Computed values

Within r2SCAN, Zr4Ag (space group I4/mmm, #139) is found to have a basal-plane ρ_e-ph at 300 K of 54.55 micro-ohm cm, a ρ_c (phonon-limited, 300 K) of 70.83 micro-ohm cm, a dimensionless electron–phonon coupling λ_el-ph of 0.628 and a mean free path l_e of conduction electrons at 300 K of 3.526 nm.
full-Heusler TiRu2Sn was studied in SOGGA11, where its density of states within about 0.2 eV of the Fermi energy equals 0.167 states/eV per atom and its mean carrier speed at the Fermi energy equals 1.843 10⁵ m/s.
Within PBEsol+D3(BJ), CsRbTeF6 (space group P3, #143) (-0.5% biaxial strain in the (0001) plane) is found to have a theoretical electronic band gap of 4.67 eV.
Within PBE0, Bi2O2S (space group C2/c, #15) is found to have a theoretical electronic band gap of 2.68 eV.